Computed values

Sr2InNbO6 (P4/mmm) was studied in PBEsol, where its formation energy equals -2.60 eV per atom.

Within PBEsol, SnGe3 (P63mc) is found to have a formation energy of 0.06 eV per atom.